Simulation summary

| crystal | space group | case | method | remark | formation energy E<sub>f</sub> [eV] |
|---|---|---|---|---|---|
| MoAl12 | Im-3 | neutral Al interstitial, 52-atom cell, Mo-rich | r2SCAN | doubtful | 2.07 |